Computed values

| compound | symmetry | system | functional | result |
|---|---|---|---|---|
| LiPtGa2 | Fm-3m | - | vdW-DF2 | electronic DOS in a window of about ±0.2 eV centered on the Fermi energy 0.317 states/eV per atom; avg. Fermi velocity vF 8.852 10⁵ m/s |
| NbWSe4 | P-6m2 | under biaxial strain of -3.6% in the (0001) plane, other dimensions fixed | DFT-PBEsol | electronic DOS in a window of about ±0.2 eV centered on the Fermi energy 0.524 states/eV per atom |
| TaReS3Te | P3m1 | - | r2SCAN+D3(BJ)-ATM | electronic DOS in a window of about ±0.2 eV centered on the Fermi energy 0.704 states/eV per atom |
| TiNbS3Te | P3m1 | with the lattice vectors of TiReS3Te | DFT (LDA) | electronic DOS in a window of about ±0.2 eV centered on the Fermi energy 0.751 states/eV per atom |
| copper(II) sulphide | - | 2D sheet | DFT-PBEsol | electronic DOS in a window of about ±0.2 eV centered on the Fermi energy 1.046 states/eV per atom; average in-plane Young's modulus of the sheet 29.30 N/m |
| HfTaNb2N4 | P2/m | at 2.5 GPa | DFT-PBEsol | electronic DOS in a window of about ±0.2 eV centered on the Fermi energy 0.378 states/eV per atom |
| Ti3PtSi4 | Pm | +1.5% uniaxial deformation along [010] | DFT-PBE | electronic DOS in a window of about ±0.2 eV centered on the Fermi energy 0.653 states/eV per atom; E(ε) − E(0) 1.562 meV atom⁻¹; tension-positive uniaxial stress 2.201 GPa |
| BaZrIn6 | P4/mmm | +1% uniaxial deformation along [001] | DFT-PBEsol | electronic DOS in a window of about ±0.2 eV centered on the Fermi energy 0.472 states/eV per atom; E(ε) − E(0) 0.283 meV atom⁻¹; tension-positive uniaxial stress 0.675 GPa |
| Ti2NbN3 | I4/mmm | +2.25% biaxial strain in the (001) plane, other dimensions held | DFT (LDA) | electronic DOS in a window of about ±0.2 eV centered on the Fermi energy 0.445 states/eV per atom; E(ε) − E(0) 23.02 meV atom⁻¹; mean in-plane stress (negative in compression) 16.41 GPa |
| InLiO | P4/mmm | +1.6% (110) biaxial strain | DFT-PBE | electronic DOS in a window of about ±0.2 eV centered on the Fermi energy 0.144 states/eV per atom |
| Ge2TiSiN4 | I-4 | - | DFT-PBE | electronic DOS in a window of about ±0.2 eV centered on the Fermi energy 0.123 states/eV per atom |
| SnVS3Se | P3m1 | external pressure of 6 GPa | DFT (LDA) | electronic DOS in a window of about ±0.2 eV centered on the Fermi energy 0.505 states/eV per atom; largest on-site spin moment 0.000 Bohr magnetons |
| PdAuAg6 | P4/mmm | under biaxial strain of -2.4% in the (001) plane, other dimensions fixed | DFT-PBEsol | electronic DOS in a window of about ±0.2 eV centered on the Fermi energy 0.217 states/eV per atom; E(ε) − E(0) 18.66 meV atom⁻¹; mean in-plane stress (negative in compression) -8.012 GPa |
| TiHfCN | R-3m | - | DFT (r2SCAN) | electronic DOS in a window of about ±0.2 eV centered on the Fermi energy 0.312 states/eV per atom |
| Sn4C3Ge | P3m1 | under biaxial strain of +1.5% in the (11-20) plane, other dimensions fixed | PW91 | electronic DOS in a window of about ±0.2 eV centered on the Fermi energy 0.256 states/eV per atom; E(ε) − E(0) 5.216 meV atom⁻¹; mean in-plane stress (negative in compression) 2.835 GPa |
| PbSi2C2Sn | P3m1 | - | DFT (LDA) | electronic DOS in a window of about ±0.2 eV centered on the Fermi energy 0.291 states/eV per atom |